Computed values

[DFT-LDA] wurtzite-type GaN with strontium substituted on 12.5% and germanium on 12.5% of the cation sites, zero external stress, random alloy modelled by one Ga₃₆Sr₆Ge₆N₄₈ SQS, no domain walls (remark: not checked against measurements): elastic constant C11 = 275 GPa, elastic constant C12 = 125 GPa, elastic constant C13 = 99 GPa, elastic constant C33 = 301 GPa, elastic constant C44 = 72 GPa